Computed values

NbRu2Al3 (P4/mmm, tetragonal) / MS-PBEl / D(E) averaged from about 0.2 eV below to about 0.2 eV above E_F 0.689 states/eV per atom
LaFeGe3 (I4mm, tetragonal) / LDA / D(E) averaged from about 0.2 eV below to about 0.2 eV above E_F 0.514 states/eV per atom
SrScPt2Ga2 (P-3m1, trigonal) / rev-vdW-DF2 / D(E) averaged from about 0.2 eV below to about 0.2 eV above E_F 0.583 states/eV per atom
CoVAl (I4mm, tetragonal) / LDA / D(E) averaged from about 0.2 eV below to about 0.2 eV above E_F 0.960 states/eV per atom / avg. Fermi velocity v_F 2.023 10⁵ m/s
O (I4/mmm), at 6 GPa / rev-vdW-DF2 / D(E) averaged from about 0.2 eV below to about 0.2 eV above E_F 0.365 states/eV per atom / avg. Fermi velocity v_F 5.840 10⁵ m/s
HfWTi2Si4 (Pmm2) / HSE06 / D(E) averaged from about 0.2 eV below to about 0.2 eV above E_F 0.350 states/eV per atom
GeS (Imma), at 1.5 GPa / vdW-DF-cx / D(E) averaged from about 0.2 eV below to about 0.2 eV above E_F 0.078 states/eV per atom
NbMoRuCo (F-43m, cubic), +2.4% uniaxial strain along [111] / AM05 / D(E) averaged from about 0.2 eV below to about 0.2 eV above E_F 1.437 states/eV per atom / avg. Fermi velocity v_F 1.734 10⁵ m/s / spin polarization near the Fermi level -21.31 % / maximum spin magnetic moment on a single atom 0.309 Bohr magnetons